Simulation summary

Task: estimate the r2SCAN+U result for FeTiO(PO4) in C2/m.
Answer: magnetic moment 0.0 μB per atom

Q: What does HSE06+D3 give for RbAuCO3 in Fmmm?
A: The formation energy is -1.2 eV per atom.

Q: What does r²SCAN give for Ti2Mn2H in Imma?
A: The formation energy is -0.2 eV per atom.

Q: What does r²SCAN give for YNi in I41/amd?
A: The formation energy is -0.4 eV per atom.